Calculated properties

BeNiP (Pnma, #62) by GGA-PBE -> average volume per atom 11.6 Å3/atom